First-principles data

- CdHgSSe [P3m1]: PET-OMAD-S (machine-learned potential) bulk modulus K 53 GPa
- Ge<sub>2</sub>SiC [P-4m2], uniaxial strain ε = -1% along [001]: PBEsol c<sub>33</sub> 204.2 GPa, c<sub>44</sub> 95.75 GPa, elastic strain energy 0.825 meV per atom, tension-positive uniaxial stress -1.636 GPa, ν<sub>H</sub> 0.229, aggregate compressional wave velocity V<sub>P</sub> 6.703 km s⁻¹